DFT results

| compound | case | theory | remark | ECoN in cation layer 1 (numbered from the positive face of the polarization) | ECoN in cation layer 2 (numbered from the positive face of the polarization) | ECoN in cation layer 3 (numbered from the positive face of the polarization) | ECoN in cation layer 4 (numbered from the positive face of the polarization) | ECoN in cation layer 5 (numbered from the positive face of the polarization) |
|---|---|---|---|---|---|---|---|---|
| vacuum-separated HfO2 (111) slab containing 5 cation planes and constructed from the non-centrosymmetric orthorhombic structure (space group Pca2_1) | polar axis along c, 3 H2O adsorbed on each surface and 1 H⁺ transferred from the positive to the negative surface per 45 Å² cell | r2SCAN+rVV10 | not checked against measurements | 6.5 | 6.7 | 6.8 | 6.8 | 6.7 |